## Ga2GeBi [I-42d], (110) surface, 4.2 Å film
DFT-PBEsol results
N(E) within ~0.2 eV of E_F: 0.243 states/eV per atom

## Mo6Ag [Fmmm], (100) face, 7.8 Å film
optPBE-vdW results
remark: doubtful: it includes the strain energy of another functional's geometry
surface energy per unit area: 2.71 J/m^2

## HfNbAg [P4/nmm], (100) surface, 8.5 Å film
hybrid DFT (HSE06) results
N(E) within ~0.2 eV of E_F: 0.635 states/eV per atom

## In2GaTe2Se [C2]
r2SCAN+D3(BJ)-ATM+SOC results
N(E) within ~0.4 eV of E_F: 0.377 states/eV per atom

## AgCu4Zn5 [P4/mmm]
DFT-PBEsol results
lowest zone-center optical phonon frequency (negative if imaginary): 61.93 cm-1

## Y2Ni3B6 [Cmmm], (010) face, 12.9 Å film
DFT (r2SCAN) results
mean nearest-neighbour distance: 1.977 Å
film thickness t from the outermost nuclear positions: 12.19 Å
minimum nearest-neighbour distance: 1.647 Å

## AgCuIn2S4 [I-42m], (100) face, 5.6 Å film
DFT (r2SCAN) results
IP: 6.02 eV

## IrB [Pnma]
DFT (LDA) results
computed band-gap energy: 0.00 eV

## ZrNiCuAl [P-6m2], (11-20) face, 10.3 Å film
DFT (r2SCAN) results
N(E) within ~0.2 eV of E_F: 0.680 states/eV per atom

## W4PtCuAl10 [Fmmm]
DFT (r2SCAN) results
N(E) within ~0.4 eV of E_F: 0.295 states/eV per atom

## CrMnSb2O8 [Cmmm], Cr(Sb)^0, 24-atom cell
DFT (r2SCAN) results
remark: not the ground state
computed energy of the lowest unoccupied state relative to the highest occupied state: 0.000 eV

## NiSnF6 [R-3], In(Sn), 1 in 4
DFT-PBEsol results
total magnetic moment per cell: 9 μB
maximum atom-resolved spin moment: 1.831 μB

## Sc5O2 [P-1], V(Sc)^0 (site 3 of 3), 28-atom cell, Sc-rich
DFT (r2SCAN) results
E_form: 2.03 eV

## NbWMo6 [P4/mmm], neutral Nb vacancy, 32-atom cell, from the pure elements
PET-OMAD-S (machine-learned potential) results
E_form: 3.57 eV

## Nb2AsP [C2], Hf(Nb) (site 5 of 5), 1 in 16
hybrid DFT (HSE06) results
remark: doubtful
computed energy of the lowest unoccupied state relative to the highest occupied state: 0.000 eV

## CaZn [P6_3/mmc], Mg(Zn) (site 2 of 2), 1 in 16
optPBE-vdW results
substitutional energy: 0.73 eV